Simulation summary

[rev-vdW-DF2//r2SCAN+rVV10] amorphous Si3N4 with 4.3×10¹⁴ cm⁻² NH2 and 4.3×10¹⁴ cm⁻² NH, reaction N-H* + SiMe2(nBu)(NMe2) → N-SiMe2(nBu)* + HNMe2 (SiMe2(nBu)(NMe2) = butyl(dimethylamino)dimethylsilane), cell footprint 2.33 nm² (remark: not checked against measurements; its edge-sharing tetrahedra may be unusually reactive; one patch of a glass that a learned potential made; the slab has a lower form): reaction energy to the adsorbed products, relative to the separated reactants = -0.94 eV, reaction energy from the separated reactants to the separated products = -0.54 eV, product desorption energy = 0.40 eV
[PBE0-D3(BJ)] gas-phase reaction GaMe2Et → GaHMe2 + C2H4: magnitude of the imaginary vibrational frequency at the first-order saddle point = 720 cm⁻¹, length of the C-H bond being cleaved at the first-order saddle point = 1.699 Å, length of the Ga-C bond being cleaved at the first-order saddle point = 2.178 Å, Ga-H distance of the forming bond at the TS = 1.673 Å
[DFT-HSE06] rutile GeO2 [P42/mnm], N on O's site next to interstitial H, charge +1, spin 1/2, about Cs symmetry, nucleus: O with 3 Ge at 1.89 to 1.92 Å and 1 H at 2.14 Å, 2.67 Å from the atom with the most spin, mean of 2 alike: smallest-magnitude principal value of the ¹⁷O hyperfine tensor = -3.64 MHz, ¹⁷O principal hyperfine coupling constant (middle by magnitude) = -3.95 MHz, largest-magnitude principal value of the ¹⁷O hyperfine tensor = -15.1 MHz, core spin-polarisation contribution to A_iso(¹⁷O) = 2.63 MHz
[B2GP-PLYP-D3(BJ)//ωB97X-D3(BJ)] gaseous FeBr2(CO)4, name: dibromotetracarbonyliron (remark: not checked against measurements; spin-contaminated): EA_v = 1.90 eV
[HSE06 ΔSCF on r2SCAN+rVV10 geometries] H-covered Si(100)-p(2×1) with all dimers doubly occupied (one H per dimer Si), C atom (in C13H17HfO; bonded to 3 H and C; 3.8 Å above the adsorbate-free surface's top heavy atom) of the adsorbed product of the step Si-H* + Hf(MeCp)2Me(OMe) → Si-Hf(MeCp)2(OMe)* + CH4, surface coverage 0.85 nm⁻² (remark: its lab check passed, but had no case like this; the product may have lower forms): C 1s binding energy (referenced to the vacuum level of the adsorbate-free surface, calibrated to one measured line) = 290.16 eV
[DFT-r2SCAN] α-quartz SiO2 [P3221], C on O's site next to C on O's site, charge -1, C1 symmetry, atom: one of the defect's two C, with 1 C and 2 Si as neighbours: highest local vibrational mode (LVM) frequency with only this atom allowed to move = 959 cm⁻¹, middle principal Einstein frequency of the atom with the rest of the lattice held fixed = 845 cm⁻¹, Einstein-oscillator wavenumber ν̃_E for one atom vibrating along its axis of smallest force constant in an otherwise rigid lattice = 417 cm⁻¹
[HSE06 on r2SCAN geometries] germanium [Fd-3m, No. 227], phosphorus on the germanium site at the undissociated screw dislocation, Burgers vector 1/2⟨110⟩, line along ⟨110⟩, core structure: glide set, reconstructed with a double period, one defect per 16.1 Å of line (remark: not checked against measurements; an electronic state is unsure): equilibrium charge state q at the dislocation core for EF = E_VBM + 48% of Eg = 1 e, equilibrium charge state q in the bulk for EF = E_VBM + 48% of Eg = 1 e
[r2SCAN+rVV10] GaN(10-10), with one NH2 on each top Ga and one H on each top N, reaction N-GaMe2* + H → N-GaMe* + CH4 (ligand's removal by a hydrogen atom; following N-H* + GaMe3 → N-GaMe2* + CH4; the grafted Ga is bonded to one N and one NH2 of the surface), 0.99 nm² cell (remark: the saddle covers only part of the step; the saddle may be that of another motion): TS distance between the H and C atoms that become bonded = 2.61 Å, d(Ga–C) at the TS (bond cleaved) = 2.00 Å, lower bound on the magnitude of the imaginary frequency at the transition state = 140 cm⁻¹